Calculated properties

- RbAgPuS3 in P21/m: r²SCAN+rVV10 first-neighbor distance r(Ag–S) 2.51 angstrom, first-neighbor distance r(Pu–S) 2.64 angstrom, first-neighbor distance r(Rb–S) 3.36 angstrom
- V4Mn5Al in P4/mmm: r²SCAN first-neighbor distance r(V–Mn) 2.54 angstrom, first-neighbor distance r(Mn–Al) 2.64 angstrom
- CaAc<sub>2</sub>InN in P4/mmm: r²SCAN+rVV10 first-neighbor distance r(Ca–N) 2.49 angstrom, first-neighbor distance r(Ac–N) 2.67 angstrom, first-neighbor distance r(Ac–In) 3.65 angstrom
- Mg<sub>4</sub>PdSn in C2/c: r²SCAN first-neighbor distance r(Mg–Pd) 2.64 angstrom, first-neighbor distance r(Mg–Sn) 2.98 angstrom